Simulation summary

With rev-vdW-DF2, we obtain for SiHCl3(ads) → SiHCl2(ads) + Cl(ads) on Si-terminated TaSi2(10-12), N(CH3)2-precovered at 3.9 nm⁻² (1.53 nm² cell) (remark: this method missed its lab check on clean surfaces' barriers; the layer rearranges into a higher form than its reference, and a lower one may exist; the barrier may be too low, as DFT didn't follow the whole path) an activation barrier for the back reaction starting from separately adsorbed products of 1.29 eV.
Calculations on bond scission SiH2Cl2* → SiH2Cl* + Cl* on Ru/Si-terminated CsCl-structure RuSi(110) bearing 6.2 coadsorbed CO per nm² (0.97 nm² cell) with r²SCAN+rVV10//rev-vdW-DF2 (remark: the same calculation in rev-vdW-DF2 missed its lab check on clean surfaces' barriers; the surface itself rearranges) yield an activation barrier for the back reaction starting from separately adsorbed products of 0.97 eV.
With RPBE//rev-vdW-DF2, we obtain for SiHCl3* → SiCl3* + H* on F-precovered, Si-terminated tetragonal MoSi2(112) (16.9 F/nm²) (1.24 nm² cell) (remark: the surface itself rearranges; the layer rearranges into a higher form than its reference, and a lower one may exist; the layer has a lower arrangement that the search missed; may include a further rebuilding of the surface; further bonds break past the saddle) an activation barrier for the back reaction starting from separately adsorbed products of 2.40 eV.
With r²SCAN+rVV10//rev-vdW-DF2, we obtain for SiH3Cl* dissociating to SiH2Cl* + H* on Co/Si-terminated CoSi(100) at 0.6 iPr-dad/nm² (1.56 nm² cell, iPr-dad: 1,4-diisopropyl-1,4-diazabutadiene) (remark: the same calculation in rev-vdW-DF2 missed its lab check on clean surfaces' barriers; the slab's lower magnetic state isn't used) an activation barrier for the back reaction starting from separately adsorbed products of 0.81 eV and a transition-state energy referenced to the vapour-phase reactant of -1.59 eV.
With rev-vdW-DF2, we obtain for the reaction O2* → 2 O* on Rh(211) precovered with 1.7 acac per nm² (1.78 nm² cell, acac: acetylacetonate) (remark: this method missed its lab check on clean surfaces' barriers) an activation barrier for the back reaction starting from separately adsorbed products of 2.61 eV.